Calculated properties

rev-vdW-DF2 predicts that Mo(C6H6)2 adsorbed on Mo(321) precovered with 10.8 NH per nm² (1.67 nm² cell) (remark: an adsorbed state may be short-lived; it may split as it lands) has a q_ads (Bader) of -0.03 e, a change in surface work function after adsorption of -0.08 eV and a highest harmonic vibrational frequency of the adsorbate of 3075 cm-1.
HSE06-D3(BJ) gives the band of the O-H stretch of weakly hydrogen-bonded OH bonded to Hf and Si (one mode per cell) at the reacting site before the step (O)2HfCl2* + H2O → (O)2HfCl(OH)* + HCl (earlier: HfCl4 binds at O-H and loses Cl as HCl, then the grafted group loses Cl as HCl to another O-H) on amorphous SiO2 with 4.1 OH per nm² (1.5 nm² cell) (remark: not checked against measurements; one small patch, and a learned potential made the glass) an out-of-plane IR intensity per cell of 31 km/mol.
PBEsol predicts that the band of the symmetric Hf-O stretch of O bonded to two Hf (one mode per cell) at the reacting site after the step O-H* + O-HfCl3* → (O)2HfCl2* + HCl (earlier: HfCl4 binds at O-H and loses Cl as HCl) on amorphous HfO2 slab bearing 6.7 OH per square nanometer of surface (cell covering 1.2 square nanometres) (remark: not checked against measurements; one small patch, and a learned potential made the glass; the product may have lower forms) has an out-of-plane IR intensity per cell of 0.6 km/mol.
r2SCAN+rVV10 on rev-vdW-DF2 geometries predicts that an ordered monolayer of the phosphonic acid C8H19O3P (R-PO(OH)2 → RPO3H* + H*, R = octyl, H* on a surface anion) on bare (001)-oriented monoclinic ZrO2 surface (remark: not checked against measurements; the surface may rebuild to a lower form; a small difference, which magnifies errors; at one density or more, protons moved, so the layer isn't quite the equation's product; at one density or more, includes a rearrangement of the surface) has a ΔE per added molecule (2.48 → 3.73 molecules/nm², ΔE < 0 favorable) of -3.5 eV.
transition-state theory on rev-vdW-DF2//r2SCAN+rVV10 predicts that the reaction F* + H* → HF (ligand's removal by adsorbed hydrogen; following HF → F* + H*) on bare Pt(111) (1.07 nm² cell) (remark: not checked against measurements; its electronic state is in doubt) has a log10 k (k in s⁻¹) at 100 °C of 9.3, a log10 k (k in s⁻¹) at 200 °C of 10.0, a log10 k (k in s⁻¹) at 300 °C of 10.5 and a log10 k (k in s⁻¹) at 400 °C of 10.8.
HSE06 ΔSCF gives an In atom (bonded to 6 O at 2.11 to 2.32 Å; 4.3 Å from the defect's centre; 2.1 Å into the amorphous In2O3 from the interface) at an In vacancy with added 3 H (charge +6; 3.0 Å into the amorphous In2O3 from the interface) in a stack of amorphous HfO2 on amorphous In2O3 (remark: atoms' shifts narrowly missed their lab check; one small model of the interface; includes a wider rearrangement of the stack; an unsure alignment) an E_B(In 3d, with defect) − E_B(In 3d, same atom without defect) of 1.08 eV.
PBEsol predicts that S diffusion along the coincidence interface of Ru(0001) with Si-terminated 3C-SiC(111) (4:3 lattice match, 30° rotation, strains of 1.4% and 1.4% in SiC) (remark: the same calculation in r2SCAN missed its lab check; an idealized interface) has a Q along [2-1-10] (formation + migration) of 2.07 eV, a Q along [01-10] (formation + migration) of 2.07 eV, a minimum activation energy over directions, referenced to bulk diffusion of -1.16 eV and an E_a,gb(min) − E_a,bulk + ΔE_seg of -2.32 eV.
r2SCAN+rVV10//rev-vdW-DF2 gives the surface reaction HCOOH* → CHOH* + O* over Ru(0001) at a chd coverage of 1.3 per nm² (1.59 nm² cell, chd: 1,3-cyclohexadiene) (remark: the same calculation in rev-vdW-DF2 missed its lab check on clean surfaces' barriers; the search may have missed a lower arrangement of the layer) an activation barrier relative to the adsorbed reactant of 0.68 eV.